With r2SCAN, we obtain for Cl interstitial at the abrupt Si(111)/SiO2 interface (1.95×10¹⁴ per cm²) (remark: another sort of site lies lower; includes band bending; a lone dopant may differ; an idealized interface; this method failed its lab check) a dopant-induced potential step at the SiO2/Si interface (positive when SiO2 bands rise relative to Si) of 0.22 eV.